tavorite-type FeLiSO4F, neutral V_Li defect, supercell size: 32 atoms
functional: DFT-PBEsol
remark: doubtful
total magnetization of the cell: 0.044 μB
maximum spin magnetic moment on a single atom: 3.582 μB

Pu2SbP in P4/mmm
functional: MGGAC
magnetic moment per atom: 2.49 Bohr magnetons per atom

InZnY2 in Fm-3m, neutral H_i defect, supercell size: 32 atoms
functional: MVS
density of states within about 0.4 eV of the Fermi energy: 0.500 states/eV per atom

PdTeO3 in P21/m, sheet, number of layers: 2
functional: HISS+SOC
m_e*: 1.10 mₑ